compound; symmetry; system; functional; remark; result
wurtzite AlN; P63mc; C on N's site, charge +5, C relaxed off the site, like an interstitial beside a vacancy, no free-carrier scattering, averaged over directions; PBEsol (partly with r2SCAN force constants) + T-matrix and Boltzmann transport; "the same calculation in r2SCAN missed its lab check on dopants that give free carriers; the defect's scattering is probably a little low"; "κph (T = 300 K, n_def = 1 × 10¹⁷ cm⁻³) 311 W/(m·K); lattice thermal conductivity κL (300 K, 1e18 defects/cm³) 295 W/(m·K); 300 K lattice thermal conductivity at a defect density of 1E19 cm-3 211 W/(m·K); κL at room temperature with 1 × 10²⁰ defects/cm³ 84.5 W/(m·K)"
tetragonal rutile SnO2; -; oxygen vacancy, net spin 1 μB at charge +1 and 0 μB at charge 0; HISS; such values missed their lab check; "reorganization energy in charge state +1, from the optimized geometry of charge state 0 1.10 eV; Huang–Rhys factor for lattice relaxation after the charge-state change 0 → +1, evaluated in charge state +1 40; effective phonon energy at charge +1, +1/0 configuration coordinate 23 meV; reorganization energy in charge state 0, from the optimized geometry of charge state +1 0.86 eV; Huang–Rhys factor for lattice relaxation after the charge-state change +1 → 0, evaluated in charge state 0 29; effective phonon energy at charge 0, +1/0 configuration coordinate 23 meV"
bare molybdenum (110) substrate; -; "band of the bend of CH bonded to two C and three Mo (mixed with the bend of CH bonded to two C and two Mo; bend of CH bonded to two C, Mo and Pt; the highest in wavenumber of 4 such; 4 modes per cell) at the reacting site after the step Pt(MeCp)Me3 → Pt(MeCp)Me2* + Me*, 1.1 nm² cell"; DFT-PBEsol; "such values missed their lab check in r2SCAN+rVV10; other bonds also changed, which the equation doesn't show; the product may have lower forms"; intensity-weighted mean harmonic frequency 1120 cm^-1
cation–anion codoped Pca2₁ Hf0.5Zr0.5O2 (Sc on 6.25% of cation sites, H on 3.12% of anion sites); -; stress-free, one quasi-random Hf15Zr15Sc2O62H2 cell; DFT-HSE06; not checked against measurements; mean optical dielectric constant 4.55